Simulation summary

crystal; space group; system; method; remark; change in fault energy per 1% of sites, estimated for a dilute random solid solution [mJ/m²]
Rh; No. 225; substitutional Li solute on the Rh site at a coherent (111) twin boundary; r²SCAN; this method missed its lab check; -7.2